r²SCAN+rVV10 with HSE06 band edges run on monolayer LaOI stacked on monolayer BiITe (remark: this method failed a lab check: barrier for holes) finished: hole barrier from the lower sheet into the upper = 1.22 eV
r²SCAN+rVV10 with HSE06 band edges run on monolayer ZrSSe stacked on monolayer Mo0.25W0.75Te2 (remark: unreliable, as it has next to no gap; this method failed a lab check: barrier for holes) finished: hole barrier from the lower sheet into the upper = 1.34 eV
r²SCAN+rVV10 with HSE06 band edges run on WTeSe on ZrNBr (remark: this method failed a lab check: barrier for holes) finished: hole barrier from the lower sheet into the upper = -1.63 eV
r²SCAN+rVV10 with HSE06 band edges run on monolayer In2Se3-tet stacked on monolayer PtTe2 (remark: this method failed a lab check: barrier for holes) finished: hole barrier from the lower sheet into the upper = 0.895 eV
r²SCAN+rVV10 with HSE06 band edges run on monolayer HfS2 stacked on monolayer BiITe (remark: this method failed a lab check: barrier for holes) finished: hole barrier from the lower sheet into the upper = 1.05 eV
r²SCAN+rVV10 with HSE06 band edges run on Mo0.5W0.5Se2 on WSeS (remark: this method failed a lab check: barrier for holes) finished: hole barrier from the lower sheet into the upper = -0.451 eV
r²SCAN+rVV10 with HSE06 band edges run on monolayer WSSe stacked on monolayer MoSe2 (remark: this method failed a lab check: barrier for holes) finished: hole barrier from the lower sheet into the upper = -0.383 eV
r²SCAN+rVV10 with HSE06 band edges run on monolayer PtS2 stacked on monolayer MoS2 (remark: this method failed a lab check: barrier for holes) finished: hole barrier from the lower sheet into the upper = 0.646 eV
r²SCAN+rVV10 with HSE06 band edges run on PtO2 on PbI2 (remark: this method failed a lab check: barrier for holes) finished: hole barrier from the lower sheet into the upper = 1.37 eV
r²SCAN+rVV10 with HSE06 band edges run on WSTe on MoTeSe (remark: this method failed a lab check: barrier for holes) finished: hole barrier from the lower sheet into the upper = -1.06 eV
r²SCAN+rVV10 with HSE06 band edges run on monolayer BiOI stacked on monolayer BiOBr (remark: this method failed a lab check: barrier for holes) finished: hole barrier from the lower sheet into the upper = -1.15 eV
r²SCAN+rVV10 with HSE06 band edges run on monolayer Mo0.5W0.5Se2 stacked on monolayer ZrSe2 (remark: this method failed a lab check: barrier for holes) finished: hole barrier from the lower sheet into the upper = -0.509 eV